formula & system & functional & r$_{min}$(Mo–S), charge state q = +3 [angstrom] & r$_{min}$(Mo–S), charge state q = +2 [angstrom] & r$_{min}$(Mo–S), charge state q = +1 [angstrom] \\
\hline
CdI2-type HfS$_2$ & molybdenum in an interstitial position & HSE06 & 2.49 & 2.51 & 2.50 \\